{"formula": "gaseous bis(tert-butylamino)silane (SiH2(NHtBu)2)", "case": "C atom (bonded to N and 3 C; one of 2 alike), isolated molecule", "xc": "r2SCAN+rVV10", "d_C-N [Å]": 1.47, "internuclear distance of the carbon-carbon bond [Å]": 1.53}
{"formula": "β-Si3N4(0001) with 6.0 NH2 and 6.0 NH per nm²", "case": "C atom (in C10H24MoN3; bonded to N and 3 C; one of 2 alike) of the adsorbed product of the step N-H* + Mo(NtBu)2(NMe2)2 → N-Mo(NtBu)2(NMe2)* + HNMe2, coverage 0.67 per nm²", "xc": "r2SCAN+rVV10", "remark": "the product may have lower forms", "d_C-N [Å]": 1.45, "internuclear distance of the carbon-carbon bond [Å]": 1.53, "vertical position with respect to the top non-H surface atom prior to adsorption [Å]": 3.4}
{"formula": "gaseous (N,N'-diisopropylacetamidinato)copper dimer ([Cu(iPr-amd)]2)", "case": "C atom (bonded to 2 N and C; one of 2 alike), free molecule", "xc": "r2SCAN+rVV10", "d_C-N [Å]": 1.33, "internuclear distance of the carbon-carbon bond [Å]": 1.51}
{"formula": "gaseous (tert-butylimido)tris(ethylmethylamido)tantalum (Ta(NtBu)(NEtMe)3)", "case": "C atom (bonded to N and 3 C), free molecule", "xc": "r2SCAN+rVV10", "d_C-N [Å]": 1.43, "internuclear distance of the carbon-carbon bond [Å]": 1.53}
{"formula": "a-Al2O3 (7.2 OH/nm²)", "case": "C atom (bonded to N and 2 C; one of 2 alike) of intact adsorbed benzotriazole, coverage 0.90 × 10¹⁴ cm⁻²", "xc": "r2SCAN+rVV10", "remark": "one small patch, and a learned potential made the glass; the surface is metastable, as it has a lower form", "d_C-N [Å]": 1.37, "shortest C–C bond length [Å]": 1.40, "maximum C–C bond length [Å]": 1.41, "vertical position with respect to the top non-H surface atom prior to adsorption [Å]": 1.0}
{"formula": "bixbyite In2O3", "sg": "Ia-3", "case": "C on O's site next to N on O's site, charge +3, C1 symmetry", "xc": "RPBE at r2SCAN's lattice", "bond length r(C–N) in the defect centre [Å]": 1.300}
{"formula": "distorted, bare (100) slab of cubic TaN", "case": "C atom (bonded to N and 2 C) of intact adsorbed aniline, coverage 0.65 × 10¹⁴ cm⁻²", "xc": "r2SCAN+rVV10", "remark": "the thin slab distorts; the surface is metastable, as it has a lower form", "d_C-N [Å]": 1.35, "shortest C–C bond length [Å]": 1.43, "maximum C–C bond length [Å]": 1.44, "vertical position with respect to the top non-H surface atom prior to adsorption [Å]": 2.0}
{"formula": "monoclinic HfO2", "sg": "P21/c, No. 14", "case": "(N_O–C_O) defect complex, q = +1, 3-coordinate O site, point group C1", "xc": "RPBE at r2SCAN's lattice", "bond length r(C–N) in the defect centre [Å]": 1.300}
{"formula": "monoclinic Ga2O3", "case": "(N_O–C_O) defect complex, charge -1, at a 3-fold site of O, C1 but nearly Cs symmetry", "xc": "PBEsol at r2SCAN's lattice", "bond length r(C–N) in the defect centre [Å]": 1.542}
{"formula": "α-quartz O2Si", "sg": "P3221, No. 154", "case": "(N_O–C_Si) defect complex, defect charge -1, C1 point symmetry", "xc": "RPBE at r2SCAN's lattice", "remark": "the structure may be metastable in r2SCAN", "bond length r(C–N) in the defect centre [Å]": 1.326}
{"formula": "clean Ru(0001)", "case": "C atom (in C10H24N3W; bonded to N and 3 C; one of 2 alike) of reacted W(NtBu)2(NMe2)2 (split into C10H24N3W (on Ru) and C2H6N (on Ru)), coverage 0.63 × 10¹⁴ cm⁻²", "xc": "r2SCAN+rVV10", "remark": "other products may be lower", "d_C-N [Å]": 1.47, "shortest C–C bond length [Å]": 1.52, "maximum C–C bond length [Å]": 1.53, "vertical position with respect to the top non-H surface atom prior to adsorption [Å]": 3.2}
{"formula": "gaseous 1,4-di-tert-butyl-1,4-diazabutadiene (tBu-dad)", "case": "C atom (bonded to N and 3 C; one of 2 alike), isolated molecule", "xc": "r2SCAN+rVV10", "d_C-N [Å]": 1.46, "internuclear distance of the carbon-carbon bond [Å]": 1.53}